We ran r²SCAN on Cu₆GaSn (P-6m2) and found that its density of electronic states g(E) within roughly 0.4 eV on either side of the Fermi level is 0.294 states/eV per atom.